TaN (space group P-6m2), Be-for-Ta substitution, chemical-potential range limited by precipitation of the pure elements or by vacancies forming spontaneously, without other compounds as competing phases / optB86b-vdW on r²SCAN geometries (remark: not checked against measurements) / defect formation energy of dissolved Be, Ta-rich chemical potentials, bulk Be reference 3.43 eV / defect formation energy of dissolved Be, N-rich chemical potentials, bulk Be reference 0.76 eV
interstitial Ir in amorphous Si4O5N2, +1 charge state, Fermi level at the middle of the gap, averaged over supercells using the most stable site in each / DD-PBE0 on r²SCAN geometries (remark: not checked against measurements; a learned potential made the glass) / solution energy relative to a free Ir atom -2.91 eV
interstitial germanium impurity in amorphous hydrogenated silicon-rich nitride (SiN:H, 13% H), +4 charge state, Fermi level at the middle of the gap, averaged over supercells using the most stable site in each / HSE06 on r²SCAN geometries (remark: not checked against measurements; the glass is a bond-switching model) / solution energy relative to a free Ge atom 3.48 eV
AuAl2 (space group Fm-3m), Nb-for-Al substitution / PBEsol on r²SCAN geometries (remark: not checked against measurements) / solution energy of Nb relative to bulk Nb and bulk Al 1.81 eV
a-GeSe, one H2 molecule, guest in the most stable position of one cell, its centre 2.36 Å from the nearest atom of the empty glass, nearest guest–host pair H–Se at 2.84 Å / r²SCAN+rVV10 (remark: not checked against measurements; a learned potential made the glass; bonds of the glass change) / E(host + dissolved gas) − E(host) − E(free gas) 0.14 eV / change in zero-point energy on dissolution 0.08 eV
RhSi (space group Pnma), Ti-for-Si substitution / r2SCAN (remark: not checked against measurements) / solution energy of Ti relative to bulk Ti and bulk Si 0.99 eV
interstitial Ti in amorphous La2O3, +4 charge state, Fermi level at the middle of the gap, averaged over supercells using the most stable site in each / HSE06 on r²SCAN geometries (remark: not checked against measurements; a learned potential made the glass; the glass settled further in some cells; this method may prefer other sites) / solution energy relative to a free Ti atom -10.54 eV
Mo3Si (space group Pm-3n), Nb-for-Mo substitution / optB86b-vdW on r²SCAN geometries (remark: not checked against measurements) / solution energy of Nb relative to bulk Nb and bulk Mo -0.35 eV